crystal; space group; case; functional; remark; result
AuPd2Ba; R-3m, No. 166; (11-20)-oriented surface, t_film = 11.6 Å; SCAN+rVV10; -; DOS within ~0.2 eV of EF 0.367 states/eV per atom
Ir5Nb3Ta; Imm2, No. 44; -; r2SCAN+SOC; doubtful: it includes the strain energy of another functional's geometry; ΔHf -0.57 eV/atom
Ti2Hf3C5; Immm, No. 71; -; MACE-MPA-0 (machine-learned potential); -; average volume per atom 11.7 Å^3/atom
Re8USc3; P3m1, No. 156; -; r²SCAN; doubtful; average volume per atom 17.5 Å^3/atom
Al2IrTi; I-4m2, No. 119; (100)-oriented surface, t_film = 5.8 Å; r²SCAN; -; electron work function 4.31 eV
CsCu3S2; P-3m1; neutral Cu-on-S antisite, 36-atom cell, from the pure elements; HSE; doubtful: it includes the strain energy of another functional's geometry; formation enthalpy 4.63 eV
Al2CuIr; Cmme, No. 67; -; LDA; -; DOS within ~0.4 eV of EF 0.089 states/eV per atom
Al2In3AsSb4; I-4m2, No. 119; (100)-oriented surface, t_film = 4.5 Å; r²SCAN; -; VBM depth below vacuum 4.92 eV
Ca3Sr2Ba2; R-3m, No. 166; neutral Ca-on-Ba antisite defect (Ca_Ba), 28 atoms per supercell; GGA-PBEsol; -; DOS within ~0.4 eV of EF 1.430 states/eV per atom
InZn2Mg3; P4/mmm, No. 123; (110)-oriented surface, t_film = 9.2 Å; LDA (VWN); -; calculated bandgap 0.00 eV
Ni2Pt3Co2Fe; P4mm, No. 99; (110)-oriented surface, t_film = 7.6 Å; r²SCAN; -; magnetic moment per atom 1.25 Bohr magnetons per atom
NbCrN; P4/nmm; V substituting for Nb, 25% V; vdW-DF-cx; -; DOS within ~0.4 eV of EF 0.459 states/eV per atom